| Compound | Symmetry | Method | 450 nm reflectance [%] | 550 nm reflectance [%] | 633 nm reflectance [%] | 650 nm reflectance [%] |
|---|---|---|---|---|---|---|
| MgHf₂Rh₄Sn | R3̄m | r2SCAN | 42 | 38 | 46 | 47 |
| Ti₂Cu₄Zn₃ | P3̄m1 | r2SCAN | 42 | 42 | 47 | 48 |
| LaScPd | P4/nmm | r2SCAN | 43 | 61 | 60 | 59 |
| UCoGa₅ | P4/mmm | r2SCAN | 57 | 55 | 55 | 56 |